Calculated properties

Formula  Space group  System  Theory  Remark  Result
PbBrF (001)/GaGeTe (0001) heterostructure  -  -  r2SCAN+rVV10 with HSE06 band edges  this method missed its lab check  band offset CBM(film) − CBM(substrate) -0.53 eV
Zr2FePdBi2  I-42d, no. 122  -  HSE06 with spin–orbit coupling  -  intrinsic conductivity per unit relaxation time (σ/τ) at T = 600 K 0.00063 ×10¹⁸ per Ω m s; intrinsic conductivity per unit relaxation time (σ/τ) at T = 900 K 0.030 ×10¹⁸ per Ω m s
BiSbTe3  P2/m, no. 10  negative charge carriers (e⁻)  r2SCAN with spin–orbit coupling  The undoped crystal's own electrons and holes change the coefficient by 10 μV/K or more up to 10¹⁹ per cm³ at 300 K, up to 10¹⁹ at 600 K and up to 10²⁰ at 900 K, and the second set's often at heavier doping and lower temperature too. Those values, of which some even have their sign reversed, hang on the gap, and on giving electrons and holes the same relaxation time. r2SCAN usually makes a gap too narrow. HSE06 gives these bands a gap of 0.12 eV  thermopower at 900 K for a doping level of 1e+18 cm⁻³ 27 μV/K; thermopower at 900 K for a doping level of 1e+19 cm⁻³ 8 μV/K
Pb2PuCl8  C2/m  -  r2SCAN+rVV10 shifted to the HSE06 gap  -  calculated onset–gap separation (E_onset − E_gap) 0.04 eV; photon energy hν at the 10 per micron onset of direct absorption 3.53 eV; linear absorption coefficient (direct transitions, 589 nm) 0.00 per μm; ideal solar cell efficiency for a 0.5 μm thick absorber with direct absorption only 13.2 %
galena (PbS)  -  S-site vacancy (VS)  DFT-HSE06  further charges may be stable  charge-state transition level (2+/0) referenced to the VBM 0.72 eV; charge-state transition level (2+/0) under the CBM 0.08 eV
Cu2CdGeTe3Se  Cm, no. 8  -  r2SCAN+rVV10  -  RMS atomic displacement (Ge, a axis, 298 K) 0.105 Å; RMS atomic displacement (Ge, b axis, 298 K) 0.104 Å; square root of the c-axis mean-square displacement (MSD) of Ge at 298 K 0.100 Å; RMS atomic displacement (Te, a axis, 298 K) 0.111 Å; RMS atomic displacement (Te, b axis, 298 K) 0.108 Å; square root of the c-axis mean-square displacement (MSD) of Te at 298 K 0.112 Å
La6CoRh2Ir  R3  -  DFT-r2SCAN  -  size of the Ir NMR quadrupolar coupling C_Q 263 MHz; highest-frequency Ir NQR line 131 MHz
SrIrPdAl2  P4/nmm, no. 129  193Ir Mössbauer parameters  DFT-r2SCAN  -  Ir quadrupole splitting -1.72 mm/s; main component V_zz of the EFG tensor at Ir -11.2 ×10²¹ V/m²; η_Q(Ir) 0.00
RhPd6Ag  P4/mmm, no. 123  -  r2SCAN with spin–orbit coupling  -  magneto-crystalline anisotropy energy density K_MCA 1.39 MJ/m³; magnetocrystalline anisotropy energy 1.0 meV per magnetic atom; magnetic anisotropy field H_K 9.8 T; κ (magnetic hardness) 3.72; theoretical maximum energy product 25 kJ/m³
Sc2Mg2Ag2AuIn  P-4m2, no. 115  197Au Mössbauer parameters  DFT-r2SCAN  -  Au quadrupole splitting -0.08 mm/s; main component V_zz of the EFG tensor at Au -0.74 ×10²¹ V/m²; η_Q(Au) 0.00
SrCa2PN  P4/mmm, no. 123  -  HSE06 with spin–orbit coupling  -  intrinsic conductivity per unit relaxation time (σ/τ) at T = 600 K 3.7e-05 ×10¹⁸ per Ω m s; intrinsic conductivity per unit relaxation time (σ/τ) at T = 900 K 0.0031 ×10¹⁸ per Ω m s
Ni4Au2Ge7  C2/m, no. 12  -  DFT-r2SCAN  -  main component V_zz of the EFG tensor at Au -22.9 ×10²¹ V/m²; η_Q(Au) 0.90; size of the Au NMR quadrupolar coupling C_Q 302 MHz; highest-frequency Au NQR line 170 MHz